{"formula": "hafnium aluminum nitride (Hf7AlN2)", "sg": "No. 225", "case": "at the lattice parameters of Ti7AlN2", "xc": "r²SCAN", "Poisson's ratio (Hill average)": 0.326, "longitudinal speed of sound in a polycrystal [km/s]": 5.855, "transverse speed of sound in a polycrystal [km/s]": 2.977, "elastic Debye temperature [K]": 410.5}
{"formula": "Hf3Sn", "sg": "Pm-3n", "xc": "r²SCAN", "Poisson's ratio (Hill average)": 0.339, "longitudinal speed of sound in a polycrystal [km/s]": 3.725, "transverse speed of sound in a polycrystal [km/s]": 1.839, "elastic Debye temperature [K]": 221.0}